Simulation summary

C15 Mo$_{2}$Zr, under 5 GPa / WC+SOC / density of states N(E) averaged over approximately E$_{F}$ ± 0.2 eV: 0.540 states/eV per atom
theta-Al$_{2}$Cu (I4/mcm) / RPBE / density of states N(E) averaged over approximately E$_{F}$ ± 0.2 eV: 0.337 states/eV per atom
hexagonal Mg$_{3}$N (P6$_{3}$22) / r²SCAN / density of states N(E) averaged over approximately E$_{F}$ ± 0.2 eV: 0.391 states/eV per atom
hexagonal AlC$_{2}$Mo (P$\bar{6}$m2) / GGA-PBE / density of states N(E) averaged over approximately E$_{F}$ ± 0.2 eV: 0.240 states/eV per atom / ⟨v$_{F}$⟩: 7.502 10⁵ m/s
rocksalt niobium carbide, under 4 GPa / r²SCAN / density of states N(E) averaged over approximately E$_{F}$ ± 0.2 eV: 0.340 states/eV per atom / ⟨v$_{F}$⟩: 8.684 10⁵ m/s
L12 TiPd3 (Pm-3m) / GGA-PBE (remark: doubtful) / density of states N(E) averaged over approximately E$_{F}$ ± 0.2 eV: 0.358 states/eV per atom
Hf2Ge (I4/mcm) / PW91 / density of states N(E) averaged over approximately E$_{F}$ ± 0.2 eV: 0.390 states/eV per atom
tetragonal CdTi$_{2}$ (I4/mmm), (001) in-plane biaxial strain of +0.8% / PW91 / density of states N(E) averaged over approximately E$_{F}$ ± 0.2 eV: 0.668 states/eV per atom / ⟨v$_{F}$⟩: 2.759 10⁵ m/s
tetragonal Ru$_{3}$Ti (I4/mmm) / revPBE / density of states N(E) averaged over approximately E$_{F}$ ± 0.2 eV: 1.193 states/eV per atom / ⟨v$_{F}$⟩: 3.479 10⁵ m/s
tetragonal CuIr (P4/mmm) / GGA-PBEsol / density of states N(E) averaged over approximately E$_{F}$ ± 0.2 eV: 1.517 states/eV per atom / Hill shear modulus: 81.36 GPa / Young's modulus (Voigt–Reuss–Hill average): 221.0 GPa / C$_{12}$: 209.4 GPa / C$_{13}$: 226.2 GPa / C$_{33}$: 267.1 GPa
WHfC2 (P-6m2) / optB88-vdW / density of states N(E) averaged over approximately E$_{F}$ ± 0.2 eV: 0.322 states/eV per atom / ⟨v$_{F}$⟩: 6.958 10⁵ m/s
α-thallium / GGA-PBEsol / density of states N(E) averaged over approximately E$_{F}$ ± 0.2 eV: 0.424 states/eV per atom / ⟨v$_{F}$⟩: 11.36 10⁵ m/s / Hill shear modulus: 6.11 GPa / Young's modulus (Voigt–Reuss–Hill average): 17.33 GPa / C$_{11}$: 38.39 GPa / C$_{12}$: 33.55 GPa; vs measured: shear modulus 2.8 GPa (hexagonal), Young's modulus 8.27 GPa, C11 41.9 GPa (hexagonal, single crystal, 298 K), C12 35.4 GPa (alpha, hcp, single crystal, 295 K, adiabatic)
trigonal CHfNZr (P3m1), same cell size and shape as HfNbCN / GGA-PBEsol / density of states N(E) averaged over approximately E$_{F}$ ± 0.2 eV: 0.296 states/eV per atom / ⟨v$_{F}$⟩: 5.377 10⁵ m/s / unscreened plasma energy averaged over polarisation directions: 4.691 eV / ω$_{p}$ (basal plane): 3.917 eV / Drude ħω_p (c-axis component): 5.944 eV / direction-averaged ρλ: 13.15 10⁻¹⁶ Ω m²
rutile iridium oxide, under 1.5 GPa / r²SCAN / density of states N(E) averaged over approximately E$_{F}$ ± 0.2 eV: 0.469 states/eV per atom / unscreened plasma energy averaged over polarisation directions: 3.942 eV / ω$_{p}$ (basal plane): 4.271 eV / Drude ħω_p (c-axis component): 3.182 eV / direction-averaged ρλ: 11.91 10⁻¹⁶ Ω m² / ab-plane ρ × λ: 10.56 10⁻¹⁶ Ω m²
Ti2CS (P63/mmc), +2% biaxial strain in the (0001) plane / GGA-PBEsol / density of states N(E) averaged over approximately E$_{F}$ ± 0.2 eV: 0.267 states/eV per atom / elastic strain energy: 11.69 meV atom⁻¹ / average in-plane stress (tensile positive): 7.391 GPa
cubic CuNiTiW (F$\bar{4}$3m), same cell size and shape as TiWMoNi / GGA-PBEsol / density of states N(E) averaged over approximately E$_{F}$ ± 0.2 eV: 1.378 states/eV per atom / ⟨v$_{F}$⟩: 1.991 10⁵ m/s / spin polarization near E$_{F}$: -7.22 % / maximum spin magnetic moment on a single atom: 0.228 Bohr magnetons
α-diplatinum silicide / GGA-PBE / density of states N(E) averaged over approximately E$_{F}$ ± 0.2 eV: 0.255 states/eV per atom / ⟨v$_{F}$⟩: 10.45 10⁵ m/s / unscreened plasma energy averaged over polarisation directions: 7.038 eV / ω$_{p}$ (basal plane): 5.902 eV / Drude ħω_p (c-axis component): 8.883 eV / direction-averaged ρλ: 11.28 10⁻¹⁶ Ω m²
tetragonal CuPtTiW (P4mm) / r2SCAN+SOC / density of states N(E) averaged over approximately E$_{F}$ ± 0.2 eV: 0.889 states/eV per atom / ⟨v$_{F}$⟩: 2.230 10⁵ m/s
YC6 (Pm-3m) / TPSS / density of states N(E) averaged over approximately E$_{F}$ ± 0.2 eV: 0.302 states/eV per atom
tetragonal TaTiW$_{2}$ (P4mm) / GGA-PBEsol / density of states N(E) averaged over approximately E$_{F}$ ± 0.2 eV: 1.128 states/eV per atom / ⟨v$_{F}$⟩: 4.405 10⁵ m/s / Hill shear modulus: 74.76 GPa / Young's modulus (Voigt–Reuss–Hill average): 201.4 GPa / C$_{11}$: 339.6 GPa / C$_{12}$: 178.8 GPa
α-tin (Fd$\bar{3}$m), under 2 GPa / GGA-PBE / density of states N(E) averaged over approximately E$_{F}$ ± 0.2 eV: 0.057 states/eV per atom
B32 LiZn / GGA-PBEsol / density of states N(E) averaged over approximately E$_{F}$ ± 0.2 eV: 0.304 states/eV per atom / ⟨v$_{F}$⟩: 10.16 10⁵ m/s / unscreened plasma energy averaged over polarisation directions: 7.930 eV / direction-averaged ρλ: 8.388 10⁻¹⁶ Ω m²
NiCuAl (P3m1) / GGA-PBEsol / density of states N(E) averaged over approximately E$_{F}$ ± 0.2 eV: 0.536 states/eV per atom / ⟨v$_{F}$⟩: 4.858 10⁵ m/s / Hill shear modulus: 59.08 GPa / Young's modulus (Voigt–Reuss–Hill average): 156.9 GPa / C$_{11}$: 232.6 GPa / C$_{12}$: 109.0 GPa
γ-TiAl (P4/mmm) / r²SCAN / density of states N(E) averaged over approximately E$_{F}$ ± 0.2 eV: 0.791 states/eV per atom / ⟨v$_{F}$⟩: 4.144 10⁵ m/s